r²SCAN run on BaGeF6 [R-3m] finished: magnetic moment = 0.00 μB per atom
r²SCAN run on K2LuZn3Ge3 [P3m1, #156] finished: density = 5.00 g/cm³, energy above competing phases = 50 meV/atom, cohesive energy = 2.77 eV/atom, states at Fermi level = 0.26 per eV per atom
r²SCAN run on Ba3Al2F12 [Pnnm, #58] finished: density = 4.83 g/cm³, energy above competing phases = -15 meV/atom, cohesive energy = 5.51 eV/atom
GGA-PBEsol run on LaPd2Al3 [P6/mmm, #191] finished: phonon-limited resistivity at 300 K = 16.5 μΩ cm
r²SCAN run on YNiAl [P-62m, #189] finished: magnetic moment = 0.00 μB per atom
r²SCAN with spin-orbit coupling run on Na2PbCl6 (sodium hexachloroplumbate) [P312, #149] finished: spin splitting at the valence edge in r2SCAN = 1 meV, Rashba coefficient of the valence edge in r2SCAN = 0.02 eV Å, spin splitting at the conduction edge in r2SCAN = 0.000 meV, Rashba coefficient of the conduction edge in r2SCAN = 0.00 eV Å, valley splitting of the valence edge in r2SCAN = 0.000 meV
r²SCAN run on BaO (barium oxide) [Cmcm, #63] finished: formation energy = -2.71 eV per atom; vs experiment: BaO (NaCl type, Fm-3m): formation enthalpy = -553.5 kJ/mol (298 K)
r²SCAN+rVV10 run on half-Heusler YPdBi [F-43m] finished: density-of-states mass of the electrons = 2.39 mₑ, electron mass in the lightest direction = 0.50 mₑ, electron mass in the heaviest direction = 0.50 mₑ, electrons' distance to the next band at their edge = 1.90 eV, density-of-states mass of the holes = 0.58 mₑ, hole mass in the lightest direction = 0.20 mₑ
r²SCAN run on CaPoF6 [P1] finished: largest Brillouin figure n⁷p²/ρv = 167 10⁻⁹ m² s/kg
HSE run on Li2Ti(BO3)2 [R-3, #148] finished: computed band gap = 4.90 eV
HSE run on SnSO4 (stannous sulfate) [Pnma, #62] finished: computed least direct gap = 5.47 eV
HSE run on tetragonal barium carbide [I4/mmm, #139] finished: formation energy = 0.03 eV per atom; vs experiment: formation enthalpy = -74.9 kJ/mol, or -0.259 eV/atom (298.15 K)